DFT (r2SCAN) gives a Ga atom (bonded to 4 O; 3.19 Å from the defect) at an O vacancy holding one H (charge -1; as H on metal; the missing O was bonded to 2 Ga and 1 Zn; nearest metals Zn at 1.6 Å, Ga at 1.7 Å, Ga at 1.9 Å, Ga at 3.2 Å and Ga at 3.2 Å) in a-In–Ga–Zn–O with cation ratio In:Ga:Zn = 1:4:1 (remark: such values missed their lab check; a learned potential made the glass; metals trap two of the electrons, and in HSE06 such forms are almost never as stable as charge +1) a ⁷¹Ga quadrupole coupling C_Q (eQV_zz/h) of -12.7 MHz and an electric field gradient asymmetry parameter of 0.76.
DD-PBE0 on HSE06 geometries predicts that the La–Sc complex (La_Zr–Sc_Hf) in ordered Hf0.5Zr0.5O2 in Pc (polar orthorhombic phase, Hf and Zr in alternate (001) planes, charge -1, spin 1/2, about C1 symmetry, nucleus: Sc with 7 O at 2.03 to 2.40 Å, part of the defect, 2.09 Å from the atom with the most spin) (remark: transition-metal guests' couplings missed their lab check; this charge is never the stable one) has a ⁴⁵Sc isotropic hfc constant of -15.4 MHz and an axial anisotropic part b of the scandium-45 hyperfine tensor (A∥ = a + 2b) of 1.13 MHz.
rev-vdW-DF2//r²SCAN+rVV10 predicts that the reaction NH2(g) + H* → NH3(g) (abstraction by a radical) at a surface N atom on GaN (000-1) face covered with adsorbed hydrogen (H on 3 of every 4 surface atoms, 1.05 nm² slab cell) (remark: r2SCAN+rVV10 missed its lab check on barriers) has a forward reaction barrier from the adsorbed state of 0.19 eV, a relative energy of the transition state (zero = separated reactants) of -0.25 eV, a reverse barrier from the adsorbed products of 0.40 eV and an overall energy barrier including desorption (largest rise from any state to a later one) of 0.44 eV.
ωB97X-D3(BJ) predicts that the gas-phase reaction Al(CH3CH(CH3)O)(CH3)2 + H → Al(CH3CH(CH2)O)(CH3)2 + H2, an abstraction has a ΔS‡(298 K, 1 bar) relative to separated reactants on the doublet surface of -117.5 J/(mol K) and a ZPVE term in the enthalpy barrier for the doublet channel with respect to infinitely separated reactants of -2.6 kJ mol⁻¹.
RPBE gives Li at the Σ5 (210)/[001] symmetric tilt GB in body-centred cubic Mo (1 solute atom per 0.89 nm²) (remark: the same calculation in r2SCAN missed its lab check) a ΔE_seg for the most stable segregation site, bulk Mo substitutional reference (negative = attractive) of -0.43 eV.
r²SCAN+rVV10 predicts that an antiparallel bilayer of CdI2-type PbCl2 with its upper layer shifted 1/6 of the cell's long diagonal from AbC CbA stacking (sites lettered from the bottom, anions in capitals, AbC AcB is at 1/3) (remark: not checked against measurements) has an energy referenced to the AbC AcB stacking order of 69.37 meV per unit cell, a perpendicular distance between facing atomic planes of neighbouring layers of 3.343 Å and a potential step ΔV (upper minus lower vacuum) of -11.2 mV.
r²SCAN + T-matrix and Boltzmann transport gives O on Ge's site in zinc-blende GeSi in F-43m (ordered model, charge -1, 1 unpaired electron, O relaxed off the site, like an interstitial beside a vacancy, no free-carrier scattering) (remark: this method missed its lab check on dopants that give free carriers; leaves out scattering by the defect's spin or reorientation; the real, disordered material conducts heat much less well) a critical defect density n_c for a 10% loss of lattice thermal conductivity (LTC) at room temperature of 1.5e+18 cm⁻³ and a critical defect density n_c for a 50% loss of lattice thermal conductivity (LTC) at room temperature of 2.2e+19 cm⁻³.
r²SCAN+rVV10 gives the reaction O-H* + O-ZrCl3* → (O)2ZrCl2* + HCl (later ligand exchange; following O-H* + ZrCl4 → O-ZrCl3* + HCl; the grafted Zr is bonded to one O and one OH of the surface) on α-cristobalite SiO2(101) with 4.9 single silanols per nm² (1.63 nm² cell) (remark: not checked against measurements) a ΔE to the non-interacting products (reaction energy) of 0.80 eV, a reaction energy ΔE before by-product desorption, products adsorbed of 0.57 eV and an energy cost of desorbing the gaseous product from the surface of 0.23 eV.
a mean-field microkinetic model on RPBE//rev-vdW-DF2 (worse than guessing on published processes) predicts that thermal ALD of Ir on Ir(100) from Ir(C2H4)2Cp, then O2 (doses: 10 Pa for 2 s then 100 Pa for 10 s, with 5 s purges) (remark: this model missed its lab check; the model has no sink for the precursor's carbon, so any that stays limits growth; etching; that may be false, as this functional puts deposition too far uphill; etching may be this functional's error) has a net number of Ir atoms deposited per unit area per cycle at 100 °C of -20000 atoms/nm², a net number of Ir atoms deposited per unit area per cycle at 200 °C of -1.2e+07 atoms/nm², a net number of Ir atoms deposited per unit area per cycle at 300 °C of -8.8e+06 atoms/nm² and a net number of Ir atoms deposited per unit area per cycle at 400 °C of -6.5e+06 atoms/nm².
PBEsol on HSE06 geometries gives the Mg–Sc complex (Mg_Si–Sc_Si) in 4H-silicon carbide in P63mc (4H polytype, charge 0, spin 3/2, on the hexagonal site of Si and the quasi-cubic site of Si, about Cs symmetry, nucleus: Mg with 4 C at 2.08 to 2.12 Å, part of the defect, 2.08 Å from the atom with the most spin) (remark: the ground state is unsure; the isotropic part lacks core polarization) an isotropic hyperfine constant a(²⁵Mg) of 2.55 MHz and a b(²⁵Mg) = (A∥ − a)/2 of 0.49 MHz.
DFT (r2SCAN) predicts that an In atom (bonded to 6 O; 3.70 Å from the defect) at interstitial H (charge -1; as H on metal; nearest metals In at 1.8 Å, In at 1.9 Å, Zn at 2.8 Å, Ga at 2.9 Å and Zn at 3.2 Å) in a-In–Ga–Zn–O with cation ratio In:Ga:Zn = 5:1:3 (remark: such values missed their lab check, which had only other elements; a learned potential made the glass; usually not the lowest form at this charge) has a ¹¹⁵In quadrupolar coupling constant C_Q of -150 MHz and an electric field gradient asymmetry parameter of 0.20.
ωB97M-V/C-PCM//B3LYP-D4 gives the aqueous cleavage of the Zn-O bond of Zn(OH)(H2O)2-OIn(OH)2(H2O) (a cluster model of an oxide of In, Ga, Zn or Sn, such as IGZO or ITO) by water (hydrolytic cleavage in neat water with 3 additional explicit waters) (remark: this method missed its lab check; the metal has fewer neighbors than in many solids, so may react far more easily than its film; the metal may hold too few waters; ωB97M-V's barriers on metals are below measured ones; forms with a further bridge, which can be much lower, were left out) a Gibbs energy of activation at 25 °C taken as the largest increase from the reactants or any preceding minimum of 40.0 kJ mol⁻¹ and a log10 of the per-bond transition state theory rate in s⁻¹ at 25 °C in pure H2O of 5.8.
DFT (PBEsol) gives polar orthorhombic (Pca21) HfO2 with Y on 12.5% of the cation sites and Mo on 6.25% of the cation sites (stress-free, one quasi-random Hf26Y4Mo2O64 cell) (remark: not checked against measurements) a calculated E_gap (counting any defect levels) of 1.77 eV.
PBEsol on HSE06 geometries predicts that the Si–Zr complex (Si_La–Zr_La) in A-type lanthanum oxide (charge +1, spin 1/2, about Cs symmetry, nucleus: O with 1 Si at 1.65 Å, 1 Zr at 2.45 Å and 2 La at 2.62 Å, 2.45 Å from the atom with the most spin) (remark: this charge is never the stable one) has an a_iso(¹⁷O) of -15.1 MHz, an A_dip(¹⁷O) (A∥ = A_iso + 2A_dip) of -0.96 MHz, a C_Q(¹⁷O) of -2.77 MHz and an atomic spin population (Voronoi partitioning) of 0.041 electrons.
DFT (r2SCAN) gives H replacing N at a screw-type threading dislocation with a c-type Burgers vector in aluminum nitride in P63mc (b = [0001], line direction [0001], lowest-energy core found, one defect every 10.0 Å along the line) (remark: this method missed its lab check in Si) a binding energy to the dislocation (positive = attractive) for a mid-gap Fermi level, charge state 0 at the core and +2 in the bulk of 4.92 eV, a defect–dislocation interaction energy at defect charge q = +2, with attraction counted as positive of 3.65 eV, a defect–dislocation interaction energy at defect charge q = +1, with attraction counted as positive of 4.66 eV, a defect–dislocation interaction energy at defect charge q = 0, with attraction counted as positive of 5.21 eV and a defect–dislocation interaction energy at defect charge q = -1, with attraction counted as positive of 6.11 eV.
HSE06 ΔSCF on r²SCAN+rVV10 geometries predicts that a Br atom (bonded to Hf of the surface; accepting 3 H bonds from O) of reacted HBr (split into Br (on Hf) and H (on O)) on hydroxylated m-HfO2(001) slab with 7.6 bridge-bonded OH per nm² of surface (surface concentration Γ = 0.95 nm⁻²) (remark: its lab check passed, but had no case like this; other products may be lower) has a binding energy E_b of the bromine 3d5/2 level with respect to the vacuum level of the surface without adsorbates (calibrated to one measured line) of 73.52 eV.